Relaxed structures from a DFT study of a Si dangling bond (backed by three C) near the interface of SiO2 on the polar faces of 4H-SiC (model 3)

They can include metastable forms and reference structures, such as a clean host or a free molecule. Learned potentials proposed many of the starting structures, and made any amorphous part.

A reaction's end (C91H10NO62Si119, net moment 1 μB), relaxed in HSE06:
283
Lattice="11.0972 0 0 -0.4268 11.089 0 -0.2774 0.1456 26.3739" pbc="T T T"
C 4.114 4.498 0.61
C 3.27 7.488 0.592
C 8.028 0.793 0.677
C 5.024 1.53 0.707
C 10.125 3.018 0.737
C 7.13 3.769 0.683
C 5.504 9.649 0.684
C 0.034 0.059 0.755
C 1.952 2.187 0.753
C 1.149 5.225 0.752
C 9.292 5.973 0.797
C 6.307 6.714 0.767
C 0.329 8.177 0.798
C 8.509 8.984 0.819
C 2.407 10.416 0.837
Si 3.708 2.755 1.245
Si 9.768 1.27 1.283
Si 6.732 2.032 1.316
Si 0.722 3.502 1.346
Si 8.844 4.248 1.329
Si 5.842 4.986 1.309
Si 2.86 5.744 1.272
Si 5.007 7.945 1.307
Si 4.182 10.889 1.288
Si -0.109 6.461 1.376
Si 8.024 7.209 1.354
Si 2.025 8.663 1.378
Si 10.226 9.451 1.414
Si 7.172 10.187 1.372
Si 1.622 0.549 1.628
C 9.726 1.281 3.203
C 6.723 2.027 3.201
C 3.717 2.766 3.168
C 0.743 3.504 3.235
C 8.85 4.242 3.219
C 5.854 4.985 3.196
C 2.881 5.735 3.181
C 8.012 7.22 3.235
C 5.005 7.945 3.2
C 7.162 10.167 3.241
C 4.164 10.892 3.2
C -0.101 6.464 3.256
C 2.037 8.67 3.262
C 10.174 9.431 3.287
C 1.611 0.549 3.416
Si 6.297 0.303 3.847
Si 8.435 2.514 3.839
Si 5.432 3.261 3.821
Si 2.454 4.006 3.832
Si 7.571 5.479 3.84
Si 4.579 6.219 3.834
Si 6.719 8.436 3.85
Si 3.341 1.054 3.888
Si 0.307 1.799 3.909
Si 10.56 4.741 3.864
Si 1.607 6.948 3.874
Si 9.722 7.7 3.882
Si 3.739 9.173 3.862
Si 0.766 9.89 3.946
Si 8.876 10.658 3.874
C 6.297 0.301 5.736
C 8.433 2.517 5.734
C 5.438 3.262 5.718
C 2.458 4.006 5.734
C 7.574 5.479 5.733
C 4.583 6.22 5.729
C 6.718 8.432 5.739
C 3.328 1.052 5.771
C 0.318 1.794 5.786
C 10.568 4.744 5.756
C 1.609 6.955 5.765
C 9.717 7.7 5.769
C 3.738 9.178 5.754
C 0.761 9.906 5.815
C 8.867 10.654 5.761
Si 6.72 2.03 6.349
Si 1.61 0.559 6.402
Si 9.711 1.292 6.382
Si 3.739 2.782 6.371
Si 0.753 3.52 6.389
Si 8.86 4.248 6.358
Si 5.862 4.988 6.351
Si 2.885 5.725 6.379
Si -0.098 6.469 6.389
Si 8.004 7.204 6.367
Si 5.012 7.94 6.37
Si 2.04 8.674 6.408
Si 10.144 9.421 6.405
Si 7.152 10.155 6.361
Si 4.169 10.899 6.379
C 6.717 2.029 8.229
C 8.868 4.253 8.236
C 5.86 4.989 8.234
C 8.012 7.207 8.247
C 7.152 10.149 8.24
C 1.605 0.562 8.293
C 9.716 1.29 8.254
C 3.731 2.782 8.251
C 0.757 3.52 8.278
C 2.882 5.727 8.27
C -0.093 6.479 8.278
C 5.007 7.936 8.255
C 2.034 8.679 8.295
C 10.148 9.428 8.289
C 4.159 10.896 8.257
Si 8.006 0.789 8.848
Si 7.155 3.764 8.841
Si 10.988 0.067 8.919
Si 4.999 1.542 8.865
Si 2.038 2.291 8.918
Si 10.139 3.014 8.883
Si 4.157 4.496 8.899
Si 1.179 5.245 8.915
Si 9.296 5.98 8.883
Si 6.305 6.713 8.868
Si 3.305 7.442 8.92
Si 0.328 8.2 8.937
Si 8.442 8.929 8.895
Si 5.442 9.661 8.873
Si 2.455 10.406 8.911
C 8.001 0.778 10.711
C 4.985 1.537 10.741
C 7.16 3.765 10.704
C 6.313 6.716 10.741
C -0.115 0.079 10.825
C 2.041 2.298 10.824
C 10.136 3.008 10.766
C 4.152 4.498 10.797
C 1.173 5.249 10.817
C 9.313 5.984 10.766
C 3.294 7.436 10.828
C 8.456 8.927 10.784
C 5.439 9.653 10.754
C 2.449 10.409 10.805
C 0.333 8.214 10.857
Si 6.716 2.027 11.257
Si 1.604 0.568 11.426
Si 9.659 1.302 11.416
Si 0.732 3.522 11.413
Si 8.862 4.259 11.36
Si 5.889 4.99 11.35
Si 8.021 7.185 11.403
Si 5.023 7.92 11.377
Si 7.154 10.149 11.352
Si 4.169 10.895 11.375
Si 3.759 2.783 11.469
Si 2.871 5.706 11.479
Si -0.097 6.482 11.451
Si 2.048 8.699 11.485
Si 10.143 9.452 11.472
C 6.707 1.993 13.05
C 8.889 4.26 13.192
C 5.871 4.982 13.17
C 5.026 7.884 13.248
C 7.136 10.128 13.223
C 1.602 0.598 13.31
C 9.606 1.303 13.335
C 0.707 3.529 13.294
C 8.038 7.183 13.264
C 4.186 10.882 13.258
C 3.789 2.777 13.439
C 2.857 5.683 13.442
C -0.077 6.503 13.394
C 2.081 8.723 13.43
C 10.162 9.478 13.451
Si 6.322 0.34 13.736
Si 0.229 1.804 13.826
Si 6.746 8.367 13.78
Si 3.359 1.025 13.899
Si 8.25 2.638 13.872
Si 5.654 3.273 13.9
Si 10.502 4.76 13.898
Si 4.64 6.137 13.856
Si 9.681 7.714 13.85
Si 3.864 9.162 13.946
Si 8.769 10.675 13.947
Si 2.391 3.91 14.034
Si 1.646 6.999 14.038
Si 0.814 10.006 14.04
Si 7.53 5.258 14.08
C 7.106 3.525 15.137
O 6.452 0.503 15.359
O 0.082 1.866 15.442
O 6.73 8.275 15.418
O 3.413 0.816 15.522
O 4.809 5.958 15.474
O 10.293 4.87 15.551
O 4.236 9.124 15.583
O 8.47 10.617 15.608
O 2.054 3.62 15.673
O 1.696 7.182 15.698
N 9.539 7.786 15.73
O 0.991 10.229 15.701
H 9.108 8.678 15.995
H 8.933 7.033 16.065
H 7.126 3.58 16.216
H 10.443 7.723 16.193
Si 7.116 11.084 16.421
Si 1.02 2.627 16.503
Si 5.571 8.735 16.454
Si 2.393 0.148 16.575
Si 10.564 4.851 17.137
Si 4.742 6.046 17.063
O 1.698 1.421 17.319
Si 1.887 6.744 17.251
O 6.332 9.924 17.257
O 7.939 1.16 17.445
O 0.02 3.39 17.527
O 3.214 5.901 17.518
O 5.275 7.524 17.482
O 0.638 5.833 17.576
O 5.531 4.852 17.783
O 2.712 10.515 17.8
O 9.363 5.51 18.02
O 1.821 7.864 18.414
Si 7.622 1.637 18.934
O 7.057 3.148 18.973
Si 5.754 4.081 19.18
O 10.519 7.657 19.419
Si 2.59 10.531 19.413
Si 9.642 6.275 19.457
O 4.493 3.164 19.613
O 6.545 0.662 19.664
Si 0.924 8.225 19.727
O 9.012 1.573 19.763
O 1.167 9.834 19.838
O 3.838 9.613 19.908
O 3.077 0.94 20.041
O 8.185 6.698 19.984
O 6.028 5.192 20.318
O 10.417 5.184 20.375
O 5.873 7.845 20.503
Si 3.863 2.177 20.743
Si 6.786 6.542 20.772
Si 4.783 8.925 21.026
O 1.366 7.625 21.171
Si 6.292 0.588 21.274
Si 9.066 1.664 21.369
O 5.038 1.525 21.647
O 2.948 3.056 21.737
O 5.601 10.146 21.724
O 9.442 3.16 21.794
Si 10.368 4.472 21.825
O 10.125 0.635 22.005
O 7.611 1.229 21.955
O 3.817 8.132 22.037
O 2.794 5.701 22.091
O 7.136 6.369 22.344
Si 2.477 7.277 22.302
O 0.713 4.124 22.426
Si 2.313 4.248 22.616
O 9.648 5.512 22.806
O 8.763 9.627 23.276
Si 8.258 5.982 23.43
Si 9.503 11.056 23.457
O 2.029 7.601 23.859
O -0.126 11.047 24.126
O 2.715 4.183 24.197
O 8.668 7.27 24.29
Si 8.07 8.734 24.433
O 9.016 0.823 24.465
O 7.744 4.919 24.499
O 6.465 8.628 24.535
O 5.271 4.12 24.622
O 7.145 2.433 24.673
O 3.973 9.102 24.693
O 5.955 11.107 24.68
O 4.072 6.397 24.765
Si 3.912 4.816 25.116
Si 3.175 7.729 25.058
Si 7.587 0.994 25.201
Si 6.751 3.876 25.207
Si 5.391 9.675 25.206
Si 0.821 0.404 25.578
O 1.362 1.974 25.727
O 8.553 9.41 25.808
O 1.742 10.562 25.803
H 4.753 1.659 25.983
H 9.883 3.187 26.014
H 0.816 5.363 26.028
H 6.049 6.861 26.046
H 9.046 6.137 26.083
H 0.05 8.334 26.076

A reaction's end (C91H10NO62Si119, net moment 1 μB), relaxed in HSE06:
283
Lattice="11.0972 0 0 -0.4268 11.089 0 -0.2774 0.1456 26.3739" pbc="T T T"
C 4.113 4.498 0.611
C 3.27 7.488 0.591
C 8.028 0.793 0.678
C 5.023 1.53 0.707
C 10.125 3.018 0.737
C 7.128 3.769 0.684
C 5.504 9.649 0.684
C 0.034 0.059 0.755
C 1.952 2.187 0.754
C 1.148 5.225 0.752
C 9.291 5.973 0.797
C 6.307 6.714 0.767
C 0.329 8.177 0.798
C 8.509 8.984 0.819
C 2.407 10.416 0.837
Si 3.708 2.755 1.244
Si 9.768 1.27 1.282
Si 6.732 2.032 1.315
Si 0.722 3.503 1.345
Si 8.843 4.248 1.327
Si 5.841 4.986 1.308
Si 2.86 5.745 1.271
Si 5.006 7.945 1.306
Si 4.182 10.889 1.287
Si -0.11 6.461 1.375
Si 8.024 7.209 1.353
Si 2.025 8.663 1.377
Si 10.225 9.451 1.413
Si 7.172 10.187 1.371
Si 1.621 0.549 1.627
C 9.726 1.281 3.203
C 6.723 2.027 3.201
C 3.717 2.766 3.169
C 0.742 3.504 3.235
C 8.85 4.242 3.219
C 5.853 4.984 3.197
C 2.88 5.735 3.181
C 8.012 7.22 3.235
C 5.005 7.945 3.2
C 7.162 10.167 3.241
C 4.164 10.892 3.2
C -0.102 6.464 3.256
C 2.037 8.669 3.262
C 10.174 9.43 3.287
C 1.611 0.548 3.415
Si 6.297 0.303 3.845
Si 8.435 2.514 3.837
Si 5.431 3.26 3.82
Si 2.454 4.006 3.832
Si 7.571 5.479 3.839
Si 4.579 6.219 3.833
Si 6.719 8.435 3.848
Si 3.341 1.054 3.887
Si 0.307 1.799 3.908
Si 10.56 4.74 3.864
Si 1.607 6.948 3.873
Si 9.722 7.7 3.881
Si 3.739 9.173 3.861
Si 0.766 9.89 3.944
Si 8.876 10.658 3.872
C 6.297 0.301 5.736
C 8.433 2.517 5.734
C 5.438 3.261 5.718
C 2.457 4.006 5.734
C 7.574 5.479 5.734
C 4.583 6.22 5.729
C 6.718 8.431 5.739
C 3.328 1.052 5.771
C 0.319 1.794 5.785
C 10.568 4.744 5.756
C 1.609 6.954 5.765
C 9.717 7.699 5.769
C 3.738 9.176 5.754
C 0.762 9.906 5.814
C 8.868 10.654 5.761
Si 6.72 2.029 6.346
Si 5.862 4.987 6.349
Si 1.61 0.559 6.401
Si 9.712 1.292 6.38
Si 3.738 2.782 6.369
Si 0.753 3.519 6.388
Si 8.859 4.247 6.356
Si 2.886 5.724 6.379
Si -0.099 6.469 6.389
Si 8.005 7.203 6.367
Si 5.012 7.939 6.369
Si 2.039 8.673 6.407
Si 10.145 9.421 6.404
Si 7.152 10.154 6.359
Si 4.169 10.898 6.377
C 6.717 2.027 8.228
C 8.867 4.252 8.237
C 5.861 4.988 8.234
C 7.152 10.147 8.238
C 1.606 0.561 8.292
C 9.717 1.291 8.254
C 3.73 2.782 8.25
C 0.755 3.519 8.278
C 2.884 5.725 8.271
C -0.092 6.478 8.278
C 8.013 7.205 8.251
C 5.008 7.934 8.255
C 2.033 8.677 8.294
C 10.15 9.428 8.287
C 4.159 10.893 8.255
Si 8.008 0.787 8.841
Si 7.154 3.763 8.839
Si 10.989 0.067 8.919
Si 4.996 1.538 8.859
Si 2.038 2.29 8.917
Si 10.138 3.015 8.884
Si 4.159 4.495 8.899
Si 1.179 5.244 8.915
Si 9.299 5.976 8.883
Si 6.303 6.711 8.867
Si 3.303 7.442 8.92
Si 0.327 8.2 8.94
Si 8.446 8.931 8.89
Si 5.442 9.659 8.87
Si 2.454 10.404 8.91
C 8.003 0.776 10.703
C 4.981 1.532 10.734
C 7.159 3.76 10.706
C 6.315 6.712 10.746
C -0.114 0.08 10.825
C 2.041 2.299 10.822
C 10.133 3.012 10.772
C 4.159 4.497 10.803
C 1.174 5.248 10.813
C 9.314 5.979 10.77
C 3.293 7.435 10.826
C 8.462 8.936 10.779
C 5.439 9.65 10.752
C 2.446 10.406 10.803
C 0.331 8.213 10.858
Si 6.713 2.015 11.238
Si 7.155 10.149 11.347
Si 1.604 0.568 11.428
Si 9.66 1.301 11.411
Si 0.734 3.526 11.412
Si 8.858 4.254 11.362
Si 5.89 4.984 11.354
Si 8.033 7.206 11.371
Si 5.018 7.918 11.377
Si 4.164 10.889 11.373
Si 3.759 2.78 11.462
Si 2.87 5.706 11.479
Si -0.092 6.482 11.467
Si 2.044 8.697 11.49
Si 10.15 9.454 11.489
C 6.701 1.974 13.027
C 8.854 4.275 13.228
C 5.907 4.982 13.208
C 8.059 7.22 13.232
C 5.025 7.879 13.247
C 7.142 10.129 13.215
C 1.605 0.602 13.31
C 9.601 1.316 13.331
C 0.702 3.531 13.29
C 4.18 10.875 13.253
C 3.797 2.782 13.435
C 2.863 5.678 13.428
C -0.077 6.499 13.387
C 2.075 8.72 13.43
C 10.165 9.492 13.443
Si 6.315 0.32 13.731
Si 0.232 1.807 13.829
Si 6.744 8.385 13.781
Si 3.359 1.024 13.901
Si 8.239 2.61 13.854
Si 5.648 3.243 13.881
Si 10.511 4.77 13.913
Si 7.592 5.509 13.852
Si 4.629 6.138 13.875
Si 2.388 3.915 14.034
Si 1.643 6.994 14.049
Si 9.72 7.739 13.99
Si 3.853 9.155 13.953
Si 8.775 10.676 13.956
Si 0.81 10.006 14.051
C 7.001 3.116 15.232
H 7.603 5.567 15.329
O 6.427 0.47 15.354
O 0.081 1.87 15.441
O 6.706 8.261 15.404
O 3.427 0.838 15.523
O 10.278 4.828 15.548
O 4.796 5.936 15.485
O 4.23 9.126 15.583
O 8.465 10.685 15.597
O 2.052 3.624 15.665
O 1.815 7.147 15.684
N 9.711 7.801 15.702
O 1.014 10.254 15.697
H 9.56 8.716 16.1
H 9.146 7.133 16.203
H 7.056 3.334 16.288
Si 7.109 11.078 16.42
Si 1.012 2.639 16.508
Si 5.568 8.728 16.453
Si 2.406 0.166 16.578
Si 10.567 4.876 17.131
Si 4.729 6.043 17.08
Si 1.888 6.753 17.249
O 1.706 1.439 17.316
O 6.333 9.914 17.254
O 7.904 1.162 17.447
O 0.011 3.402 17.523
O 5.276 7.518 17.48
O 0.663 5.817 17.573
O 3.216 5.907 17.564
O 5.537 4.841 17.775
O 2.729 10.539 17.803
O 9.366 5.511 18.026
O 1.821 7.881 18.406
Si 7.609 1.632 18.942
O 7.055 3.148 18.982
Si 5.754 4.086 19.184
O 10.521 7.667 19.434
Si 2.594 10.541 19.415
Si 9.646 6.289 19.451
O 4.495 3.171 19.622
O 6.531 0.663 19.675
Si 0.924 8.238 19.716
O 9.004 1.558 19.76
O 1.169 9.847 19.834
O 3.839 9.62 19.915
O 3.081 0.948 20.05
O 8.188 6.705 19.984
O 6.026 5.207 20.312
O 10.417 5.199 20.379
O 5.878 7.858 20.503
Si 3.865 2.184 20.752
Si 6.79 6.553 20.767
Si 4.784 8.93 21.03
O 1.376 7.642 21.164
Si 6.287 0.592 21.286
Si 9.066 1.663 21.365
O 5.038 1.536 21.662
O 2.948 3.061 21.745
O 5.595 10.152 21.738
O 9.442 3.161 21.78
Si 10.364 4.476 21.82
O 10.127 0.638 22.006
O 7.613 1.23 21.96
O 3.825 8.131 22.042
O 2.789 5.706 22.092
O 7.133 6.374 22.341
Si 2.478 7.284 22.296
O 0.708 4.125 22.427
Si 2.306 4.255 22.616
O 9.641 5.501 22.814
O 8.762 9.629 23.276
Si 8.253 5.984 23.427
Si 9.504 11.057 23.455
O 2.031 7.604 23.858
O -0.126 11.046 24.126
O 2.706 4.19 24.2
O 8.67 7.271 24.289
Si 8.072 8.734 24.432
O 9.02 0.822 24.469
O 7.728 4.931 24.503
O 6.467 8.63 24.538
O 5.263 4.108 24.626
O 7.152 2.437 24.674
O 3.974 9.104 24.695
O 5.955 11.11 24.683
O 4.076 6.397 24.768
Si 3.908 4.816 25.115
Si 3.176 7.729 25.054
Si 7.589 0.996 25.2
Si 6.746 3.877 25.206
Si 5.392 9.677 25.205
Si 0.821 0.404 25.577
O 1.362 1.974 25.728
O 8.556 9.409 25.809
O 1.742 10.562 25.804
H 4.752 1.659 25.983
H 9.882 3.187 26.014
H 0.816 5.363 26.029
H 6.049 6.86 26.047
H 9.045 6.138 26.082
H 0.05 8.334 26.076
